{"compound": "PbSnSr8O12", "space_group": "R-3", "system": "uniaxial strain ∥ [11-20]: +2%", "method": "mBJ", "computed Eg [eV]": 3.47}